Calculations on AlBF4 (#121) with PET-MAD-S 1.6 (machine-learned potential) yield a heat of formation of -2.49 eV atom⁻¹. With r2SCAN meta-GGA, we obtain for ordered InP0.25As0.75 (#6) a volumetric mass density of 5.340 g/cm³, an average nearest-neighbor distance ⟨d_NN⟩ of 2.603 Å, a unit-cell parameter a of 7.023 Å, a b-axis lattice constant of 4.277 Å, a unit-cell parameter c of 7.402 Å and a conventional-cell β of 90.01 degrees. Calculations on ordered W0.5Mo0.5S1.5Se0.5 (#156) (+2.4% uniaxial strain parallel to [0001]) with HSE06+D3(BJ) yield a calculated smallest direct gap of 1.466 eV. Calculations on ordered Cd0.625Hg0.125Zn0.25S (#156) with PET-OMAD-S (machine-learned potential) yield a softest optical mode frequency at q = 0 (negative if unstable) of 19.06 cm-1, an average lattice thermal conductivity at 300 K of 2.757 W m-1 K-1, a 300 K lattice thermal conductivity (LTC) transverse to the c axis of 3.265 W m-1 K-1, a phonon thermal conductivity along the c-axis at 300 K of 1.741 W m-1 K-1 and an orientation-averaged phonon thermal conductivity at 300 K for isotopically pure material of 2.820 W m-1 K-1. With DFT (PBEsol), we obtain for ordered In0.4Ga0.6P0.8Sb0.2 (#160) a heat of formation of -0.22 eV atom⁻¹. With HSE06 hybrid DFT, we obtain for MgSc3O (Pm-3m) a heat of formation of -1.26 eV atom⁻¹. With SevenNet-l3i5 (machine-learned potential), we obtain for Ir2HfY (#123) an incompressibility of 155 GPa. With r2SCAN meta-GGA, we obtain for InKRb2I3Br (#6) a heat of formation of -1.58 eV atom⁻¹.